DFT results

Formula & Symmetry & System & Theory & Result \\
\hline
KSr2NpCl8 & P2/m & 237Np Mössbauer spectrum & r²SCAN & neptunium isomer shift referenced to NpAl2 31 mm/s \\
trigonal AcScNpO6 & P-31c, trigonal & Np-237 Moessbauer spectrometry & r²SCAN & neptunium isomer shift referenced to NpAl2 -62 mm/s \\
monoclinic Tl3BiNp2S6 & C2/m, monoclinic & Np-237 Moessbauer spectrometry & r²SCAN+rVV10 & neptunium isomer shift referenced to NpAl2 21 mm/s \\
Rb2Sr2NpO6 & C2/m & 237Np Mössbauer spectrum & r²SCAN & neptunium isomer shift referenced to NpAl2 -60 mm/s \\
Cs3Np3SnSe8 & R-3m & 237Np Mössbauer spectrum & r²SCAN+rVV10 & neptunium isomer shift referenced to NpAl2 14 mm/s \\
rhombohedral Cs3PbNp3S8 & R-3m, rhombohedral & Np-237 Moessbauer spectrometry & r²SCAN+rVV10 & neptunium isomer shift referenced to NpAl2 5 mm/s \\
monoclinic Na3U2NpN6 & C2/m, monoclinic & Np-237 Moessbauer spectrometry & r²SCAN & neptunium isomer shift referenced to NpAl2 -19 mm/s \\
cubic Rb2CdNpO6 & Fm-3m, cubic & Np-237 Moessbauer spectrometry & r²SCAN & neptunium isomer shift referenced to NpAl2 -87 mm/s; quadrupolar coupling constant at the Np nucleus 0.00 mm/s \\